First-principles data

crystal & space group & system & theory & result \\
\hline
Au3Ge & Pmmn, No. 59 & - & vdW-DF & density of electronic states g(E) within roughly 0.4 eV on either side of the Fermi level 0.263 states/eV per atom \\
copper(I) selenide (Cu2Se) & P-3m1, No. 164 & - & r2SCAN meta-GGA & density of electronic states g(E) within roughly 0.2 eV on either side of the Fermi level 0.415 states/eV per atom; elastic stiffness c11 139.1 GPa; elastic stiffness c12 80.08 GPa; elastic stiffness c13 68.18 GPa; elastic stiffness c33 111.0 GPa; elastic stiffness c44 2.78 GPa \\
BeHgMgS3 & Imm2, No. 44 & - & MACE-MPA-0 (machine-learned potential) & G_VRH 22.43 GPa; E_Hill 59.83 GPa; Poisson's ratio (Hill) 0.334; longitudinal sound speed in the polycrystalline material 4.558 km/s; shear sound speed (polycrystalline) 2.276 km/s; Debye temperature ΘD from the average sound velocity 275.1 K \\
bismuth bromide (BiBr3) & R-3, No. 148 & - & HSE06+D3 & me* 0.71 m_0 \\
KSc2Cl6 & P-31m, No. 162 & on the lattice of KSc2Br6 & DFT (PBEsol) & density of electronic states g(E) within roughly 0.2 eV on either side of the Fermi level 1.168 states/eV per atom \\
Pb5Se4Te & R3m & - & SevenNet-0 (machine-learned potential) & lowest optical-branch frequency at the BZ center (negative for an imaginary mode) 12.05 cm-1 \\
In2GaTeSe2 & Cm, No. 8 & - & r2SCAN+D3(BJ) & mean atomic volume 29.9 Å³ per atom \\
FeRuGa & Amm2, No. 38 & - & r2SCAN meta-GGA & density of electronic states g(E) within roughly 0.4 eV on either side of the Fermi level 0.696 states/eV per atom; spin polarization near the Fermi level -19.12 %; maximum local spin moment 2.792 μ_B \\
NbP2 & C2/m & -2% biaxial strain in the (010) plane & DFT (PBEsol) & mean atomic volume 15.2 Å³ per atom \\
Ti2NiLi5 & I4/mmm, No. 139 & - & HISS & density of electronic states g(E) within roughly 0.2 eV on either side of the Fermi level 0.521 states/eV per atom \\
Mn2Fe3Ni2 & I4mm, No. 107 & - & MEAM (force field) & G_VRH 52.97 GPa; E_Hill 143.5 GPa; elastic stiffness c11 268.1 GPa; elastic stiffness c12 87.08 GPa; elastic stiffness c13 139.1 GPa; elastic stiffness c33 210.3 GPa \\
Cu2CdSiSe2Te2 & C2, No. 5 & - & r2SCAN meta-GGA & mean atomic volume 25.1 Å³ per atom \\